compound & symmetry & method & result & measured \\
\hline
KBiPt2O6 & #8 & r²SCAN+rVV10 & D_calc 7.18 g/cm^3; cohesive energy Ec 4.22 eV per atom & - \\
LiBaNbO4 & #82 & r²SCAN & D_calc 4.32 g/cm^3; decomposition energy (negative if stable) 79 meV/atom; cohesive energy Ec 5.98 eV per atom & - \\
Pa3NbSb5 & #193 & r²SCAN+rVV10 & D_calc 10.39 g/cm^3; decomposition energy (negative if stable) -5 meV/atom; cohesive energy Ec 5.20 eV per atom; electronic DOS g(EF) 0.72 per eV per atom & - \\
BaPd5 & #191 & r²SCAN & D_calc 9.58 g/cm^3; decomposition energy (negative if stable) -15 meV/atom; cohesive energy Ec 4.12 eV per atom; electronic DOS g(EF) 0.91 per eV per atom & density = 9.66 g/cm³ (CaCu5 type, X-ray density, X-ray powder diffraction) \\